Calculated properties

We ran r2SCAN on BaH2TeO2F4 [Pmn21] and found that its total magnetic moment per atom is 0.00 μB per atom.

When CaMgAg2 [Fm-3m, cubic] is calculated with r2SCAN, the total magnetic moment per atom is 0.00 μB per atom.

When TbScS2 [R-3m, rhombohedral] is calculated with r2SCAN (remark: 4f moments left out), the total magnetic moment per atom is 0.00 μB per atom.

When TlGe2IBr4 [I4/mcm, tetragonal] is calculated with r2SCAN, the total magnetic moment per atom is 0.00 μB per atom.